Computed values

Al$_2$SnI$_6$ (space group R3) was studied in PBEsol+D3(BJ), where its bulk modulus equals 21 GPa.
Within GGA-PBEsol, La2Ag2SiGa (space group P3m1) is found to have a bulk modulus of 74 GPa.